Calculations on monoclinic At3CsKRb (space group C2/m) with hybrid DFT (HSE06) yield a K–neighbour distance averaged over the 6 closest atoms of 3.734 Å and a Rb–neighbour distance averaged over the 6 closest atoms of 3.792 Å.
With DFT (r2SCAN), we obtain for orthorhombic K2NaS2SbSe2 (space group Fmm2) a K–neighbour distance averaged over the 6 closest atoms of 3.382 Å.